Simulation summary

| crystal | space group | system | functional | result |
|---|---|---|---|---|
| Co7Ge6Hf4 | Im-3m | - | OFR2 | N(E) within ~0.4 eV of EF 0.515 states/eV per atom |
| AlTaV | Imma | neutral vanadium on the Ta site, supercell of 36 atoms | BLYP | N(E) within ~0.4 eV of EF 0.867 states/eV per atom |
| HfZr2TiN4 | P3m1 | Ta substituting for Zr (site 2 of 2), 1 in 8 | hybrid DFT (HSE06) | N(E) within ~0.4 eV of EF 0.226 states/eV per atom |
| SSe9Sn3Ti2 | P1 | neutral Se monovacancy (site 7 of 9), supercell of 30 atoms | MS-PBEl | N(E) within ~0.4 eV of EF 0.223 states/eV per atom |
| Mg2Ta2Ir3 | R-3m | neutral Ir vacancy (11-fold site), 28-atom cell | TASK | N(E) within ~0.4 eV of EF 0.333 states/eV per atom |
| Ti2AlC MAX phase | P63/mmc | Mo substituting for Ti, 1 in 16 | revTPSS | N(E) within ~0.4 eV of EF 0.399 states/eV per atom |
| Ni3Si | Pm-3m | Pt substituting for Ni, 1 in 24 | hybrid DFT (HSE06) | N(E) within ~0.4 eV of EF 0.375 states/eV per atom |
| Ta2CN | Cmc21 | O substituting for N, 1 in 8 | r²SCAN-L | N(E) within ~0.4 eV of EF 0.495 states/eV per atom |
| Cu4O3 | I41/amd | Cl substituting for O (site 1 of 2), 1 in 12 | BEEF-vdW | N(E) within ~0.4 eV of EF 0.461 states/eV per atom; spin polarization around the Fermi energy -5.01 %; total spin moment per cell 3.579 Bohr magnetons; highest spin moment of any atom 0.278 Bohr magnetons |
| A15 Nb3Te | - | Mg at the Nb position, 1 in every 24 substituted | r²SCAN-L | N(E) within ~0.4 eV of EF 0.574 states/eV per atom |
| B2NbO6Sr | R-3 | - | HISS | N(E) within ~0.4 eV of EF 0.243 states/eV per atom |
| Ta2VRh | P42/mmc | Ti substituting for Ta, 1 in 16 | DFT (r2SCAN) | N(E) within ~0.4 eV of EF 0.774 states/eV per atom |